Calculated properties

compound  space group  case  method  remark  result
Mn4Ir2Co4NiPdGa4  #121  -  MACE-MPA-0 (machine-learned potential)  -  polycrystalline shear modulus in the Voigt-Reuss-Hill approximation 69.39 GPa; Young's modulus (Voigt–Reuss–Hill average) 184.5 GPa; ω_max(Γ) of the simulation cell 251.0 cm^-1; enthalpy of mixing ΔH_mix from the P-4m2 end members Mn2IrCo2NiGa2 and Mn2IrCo2PdGa2 -0.878 meV per atom; Hill-averaged Poisson ratio 0.330; isotropic aggregate VP 5.155 km/s
ScRhCu2  I4/mmm  (100) surface, 3.7 Å film  PET-OMAD-S (machine-learned potential)  -  surface energy σ 1.71 J m⁻²
Ga7AlP8  #6  neutral missing phosphorus atom (V_P) (site 4 of 6), 32-site supercell  HSE  -  theoretical largest energy gap near the Fermi level 1.089 eV; total magnetic moment per cell 1 μB; largest single-site spin moment (m_max) 0.197 μB
SnSb3(10-11) slab  #166  d_slab = 12.3 Å  r2SCAN+SOC  -  WF 4.34 eV
Zr6CoIn2  #189  -  PBEsol+DMFT  -  largest long-lived d-shell local moment in the paramagnetic state 0.095 μB; largest instantaneous d-electron local moment 1.455 μB
K2IrBr6  #225  -  MACE-MPA-0 (machine-learned potential)  -  ΔHf -1.09 eV/atom
LaAgZn2  Fm-3m  neutral La vacancy, 32-atom cell  HSE  -  density of states within about 0.4 eV of the Fermi energy 0.489 states/eV per atom
SiGe  #38  at a (10-10) biaxial strain of +1.5%  GGA-PBEsol  -  a-axis lattice constant 13.06 Å; lattice parameter b 3.981 Å; c-axis lattice parameter 6.745 Å
SnGeO3  #14  nanosheet, 1L  HSEsol+SOC  -  theoretical Eg 3.34 eV
AgAl3(110) slab  #129  d_slab = 8.1 Å  r2SCAN+SOC  doubtful: it includes the strain energy of another functional's geometry  surface energy σ 1.05 J m⁻²
HfCoGe2  #129  tungsten dopant on a hafnium site (W_Hf), 1 in every 8 substituted  BLYP  -  density of states within about 0.4 eV of the Fermi energy 0.628 states/eV per atom
AsO2  #62  nanosheet, 2L  r2SCAN+D3(BJ)  -  cleavage energy 0.96 J m⁻²